First-principles data

We ran ωB97M-V/SMD//B3LYP-D4 with 12 explicit outer waters on [B(C₄H₄O₆)(OH)₂]- in aqueous media (tetrahedral, singlet, ligand bound by 1 alcohol O and 1 carboxyl O, protonated at alcohol O and carboxyl O; ligand, in any protonation state: L-tartrate) and found that its total intrinsic atomic orbital (IAO) charge on the outer waters is -0.20 e. We ran ωB97M-V/SMD//B3LYP-D4 with 12 explicit outer waters on the uncharged aqueous species [Ba(HO₂)(OH)(H₂O)₅] (capped octahedral, singlet, ligand bound by 1 O, protonated at O; ligand, in any protonation state: peroxide) and found that its total intrinsic atomic orbital (IAO) charge on the outer waters is -0.13 e. When the uncharged aqueous species [As(C₂H₄NO₂)(OH)₂] (seesaw, singlet, ligand bound by 1 amine N and 1 carboxyl O; ligand, in any protonation state: glycinate) is calculated with ωB97M-V/SMD//B3LYP-D4 with 12 explicit outer waters, the total intrinsic atomic orbital (IAO) charge on the outer waters is -0.02 e. When TiO(C₂H₄O₂)(H₂O)₄²⁺ (aq) (octahedral, singlet, ligand bound by 1 carboxyl O, protonated at carboxyl O; ligand, in any protonation state: acetate) is calculated with ωB97M-V/SMD//B3LYP-D4 with 12 explicit outer waters, the total intrinsic atomic orbital (IAO) charge on the outer waters is 0.69 e. When aqueous [MnF(H2O)5]²⁺ (octahedral, quintet) is calculated with ωB97M-V/SMD//B3LYP-D4 with 12 explicit outer waters, the total intrinsic atomic orbital (IAO) charge on the outer waters is 0.80 e. When [Cr(C₂O₄)(H₂O)₄]⁺(aq) (octahedral, quartet, ligand bound by 2 carboxyl O; ligand, in any protonation state: oxalate) is calculated with ωB97M-V/SMD//B3LYP-D4 with 12 explicit outer waters, the total intrinsic atomic orbital (IAO) charge on the outer waters is 0.52 e. When Sc(NO₃)(H₂O)₅²⁺ (aq) (pentagonal bipyramidal, singlet, ligand bound by 2 O; ligand, in any protonation state: nitrate) is calculated with ωB97M-V/SMD//B3LYP-D4 with 12 explicit outer waters (remark: a species may have a lower form), the total intrinsic atomic orbital (IAO) charge on the outer waters is 0.79 e. When Zn(C₂H₆O₂)(H₂O)₄²⁺ (aq) (octahedral, singlet, ligand bound by 2 alcohol OH, protonated at coordinated alcohol O ×2; ligand, in any protonation state: ethylene glycol) is calculated with ωB97M-V/SMD//B3LYP-D4 with 12 explicit outer waters, the total intrinsic atomic orbital (IAO) charge on the outer waters is 0.53 e. We ran ωB97M-V/SMD//B3LYP-D4 with 12 explicit outer waters on the uncharged aqueous species [NbO(NO₃)(OH)₂(H₂O)₂] (octahedral, singlet, ligand bound by 1 O; ligand, in any protonation state: nitrate) and found that its total intrinsic atomic orbital (IAO) charge on the outer waters is 0.29 e. We ran ωB97M-V/SMD//B3LYP-D4 with 12 explicit outer waters on Co(NH₃)₄(OH)(H₂O)²⁺ (aq) (octahedral structure, 2S + 1 = 1) and found that its total intrinsic atomic orbital (IAO) charge on the outer waters is 0.13 e. We ran ωB97M-V/SMD//B3LYP-D4 with 12 explicit outer waters on InBr(H₂O)₅²⁺ (aq) (octahedral structure, 2S + 1 = 1) and found that its total intrinsic atomic orbital (IAO) charge on the outer waters is 0.76 e. When the aqueous species In(C₃H₁₁N₂)(OH)(H₂O)₄³⁺ (octahedral, singlet, ligand bound by 1 amine N, protonated at amine N; ligand, in any protonation state: 1,3-diaminopropane) is calculated with ωB97M-V/SMD//B3LYP-D4 with 12 explicit outer waters, the total intrinsic atomic orbital (IAO) charge on the outer waters is 0.67 e. We ran ωB97M-V/SMD//B3LYP-D4 with 12 explicit outer waters on aqueous [MoO(O2)2(OH)(H2O)]⁻ (pentagonal bipyramidal, singlet, ligand bound by 4 O; ligand, in any protonation state: peroxide) and found that its total intrinsic atomic orbital (IAO) charge on the outer waters is -0.12 e. When [Zn(C₇H₆N₂)(OH)(H₂O)₂]⁺(aq) (tetrahedral, singlet, ligand bound by 1 ring N, protonated at ring N; ligand, in any protonation state: benzimidazole) is calculated with ωB97M-V/SMD//B3LYP-D4 with 12 explicit outer waters, the total intrinsic atomic orbital (IAO) charge on the outer waters is 0.18 e. When [AsOCl(OH)]- in aqueous media (trigonal pyramid, spin singlet) is calculated with ωB97M-V/SMD//B3LYP-D4 with 12 explicit outer waters, the total intrinsic atomic orbital (IAO) charge on the outer waters is -0.23 e. We ran ωB97M-V/SMD//B3LYP-D4 with 12 explicit outer waters on [SbOCl₂(OH)₃]2- in aqueous media (octahedral structure, 2S + 1 = 1) and found that its total intrinsic atomic orbital (IAO) charge on the outer waters is -0.53 e. We ran ωB97M-V/SMD//B3LYP-D4 with 12 explicit outer waters on aqueous [Co(C3H2O4)(H2O)4]⁺ (octahedral, singlet, ligand bound by 2 carboxyl O; ligand, in any protonation state: malonate) (remark: a structure keeps a stray imaginary mode) and found that its total intrinsic atomic orbital (IAO) charge on the outer waters is 0.50 e. We ran ωB97M-V/SMD//B3LYP-D4 with 12 explicit outer waters on La(H₂PO₄)(H₂O)₈²⁺ (aq) (tricapped trigonal prismatic, singlet, ligand bound by 1 phosphoryl O, protonated at phosphoryl O ×2; ligand, in any protonation state: phosphate) and found that its total intrinsic atomic orbital (IAO) charge on the outer waters is 0.46 e. When aqueous [Sc(C4H4O6)(H2O)4]⁺ (pentagonal bipyramidal, singlet, ligand bound by 1 alcohol OH and 2 carboxyl O, protonated at alcohol O and coordinated alcohol O; ligand, in any protonation state: L-tartrate) is calculated with ωB97M-V/SMD//B3LYP-D4 with 12 explicit outer waters, the total intrinsic atomic orbital (IAO) charge on the outer waters is 0.43 e. When [Zr(HPO₄)(OH)₃(H₂O)₂]- in aqueous media (octahedral, singlet, ligand bound by 1 phosphoryl O, protonated at phosphoryl O; ligand, in any protonation state: phosphate) is calculated with ωB97M-V/SMD//B3LYP-D4 with 12 explicit outer waters, the total intrinsic atomic orbital (IAO) charge on the outer waters is -0.08 e. We ran ωB97M-V/SMD//B3LYP-D4 with 12 explicit outer waters on aqueous [Hf(C5H7O2)(OH)(H2O)4]²⁺ (pentagonal bipyramidal, singlet, ligand bound by 2 carbonyl O; ligand, in any protonation state: acetylacetonate) and found that its total intrinsic atomic orbital (IAO) charge on the outer waters is 0.66 e. We ran ωB97M-V/SMD//B3LYP-D4 with 12 explicit outer waters on Ni(C₁₀H₈N₂)(H₂O)₄²⁺ (aq) (octahedral, triplet, ligand bound by 2 ring N; ligand, in any protonation state: 2,2′-bipyridine) and found that its total intrinsic atomic orbital (IAO) charge on the outer waters is 0.37 e. We ran ωB97M-V/SMD//B3LYP-D4 with 12 explicit outer waters on the uncharged aqueous species [Ru(C₂O₄)(H₂O)₄] (octahedral, singlet, ligand bound by 2 carboxyl O; ligand, in any protonation state: oxalate) and found that its total intrinsic atomic orbital (IAO) charge on the outer waters is 0.18 e. When aqueous [Ga(NO3)2(H2O)4]⁺ (octahedral, singlet, ligand bound by 2 O; ligand, in any protonation state: nitrate) is calculated with ωB97M-V/SMD//B3LYP-D4 with 12 explicit outer waters, the total intrinsic atomic orbital (IAO) charge on the outer waters is 0.53 e.